DFT results

TiCuAgF8 (P3m1), at 4 GPa | BEEF-vdW (remark: doubtful) | magnetic moment: 0.0 μB/atom
Au4 Li1 (Immm, #71) | rVV10 (remark: doubtful: it includes the strain energy of another functional's geometry) | formation energy: -0.2 eV/atom
As3 Ba1 (C2/m, #12), under uniaxial strain of -2% in the [001] direction | AM05 | volume: 27 Å³/atom
Ba6NiAu (P-31c), on the lattice of Ba6NiCu | r²SCAN | bulk modulus: 13 GPa
Al1 Gd1 H6 (R-3m, #166) | TASK (remark: doubtful) | hole mass (harmonic mean over directions): 0.618 m_e
CrB-type YGe | MACE-MPA-0 (machine-learned potential) | shear modulus (Hill average): 53.85 GPa | Young's modulus (Hill average): 131.1 GPa | Poisson's ratio (Hill average): 0.217 | longitudinal speed of sound in a polycrystal: 5.056 km/s | transverse speed of sound in a polycrystal: 3.041 km/s | elastic Debye temperature: 351.9 K
TiSi2-type RuAl2, (001)-plane biaxial strain: +1% | HSE | volume: 14 Å³/atom
In8 Rh1 U2 (P4/mmm, #123) | GGA-PBEsol (remark: not the ground state) | formation energy: -0.1 eV/atom
Ti6RuRh (I4/mmm) | HSE | elastic constant C33: 223.0 GPa | elastic constant C44: 90.20 GPa | Poisson's ratio (Hill average): 0.278 | longitudinal speed of sound in a polycrystal: 6.449 km/s | transverse speed of sound in a polycrystal: 3.578 km/s | elastic Debye temperature: 474.3 K
Rh3 Sn4 (R-3m, #166) | GGA-PBEsol | volume: 19 Å³/atom
Ga7P2Bi2Sb3 (R3m), at 2 GPa | r²SCAN | change in volume: -3.286 %
Al2 As3 Ga2 P1 (F-43m, #216) | SCAN0 | volume: 22 Å³/atom